compound, space group, functional, result
Ca₂MgUS₆, P2₁/c, r²SCAN, Mg quadrupolar coupling magnitude 1.29 MHz; highest zero-field quadrupole resonance frequency of the Mg nuclei 0.354 MHz; electric field gradient V_zz at U 9.35 ×10²¹ V/m²; electric field gradient asymmetry η at the uranium nucleus 0.88
Rb₂MgBr₄, P2₁/m, r2SCAN+rVV10, V/N 35.5 Å³/atom
Cu₂HfGe, Cmcm, r²SCAN, V/N 14.8 Å³/atom
Rb₂CeThS₄, P2/m, r2SCAN+rVV10, magnetization M 0.00 μ_B/atom
Sr₃ZnN, Pm-3m, r2SCAN+rVV10, nearest-neighbour Sr–N distance 2.61 Å; nearest-neighbour Sr–Zn distance 3.69 Å
CaMg₂Zn₁₀, Fmmm, r²SCAN, E_f -0.10 eV atom⁻¹
La2PdPt, R-3m, r²SCAN, density of states at the Fermi energy including spin-orbit interaction 0.54 per eV per atom
Ba₆PdSe₅, C2/m, r2SCAN+rVV10, ratio of bulk to shear moduli (K/G) 1.74; P-wave velocity V_P 3.66 km/s; v_t 2.08 km/s; v_m 2.32 km/s; T_D 210 K; minimal lattice thermal conductivity (k_min) 0.40 W/m-K